Calculated properties

[GGA-PBEsol] CuCo5Ti6 in Immm, Co-site Zn (ZnCo) (site 2 of 3), 1-in-10 replacement (remark: doubtful: it relaxed to a cell whose proportions differ from the given one's by over 8%): electronic DOS in a window of about ±0.4 eV centered on the Fermi energy = 1.116 states/eV per atom, spin polarization near EF = 11.34 %, net spin magnetisation per cell = 5.118 μ_B, highest spin magnetic moment among all atomic sites = 0.794 μ_B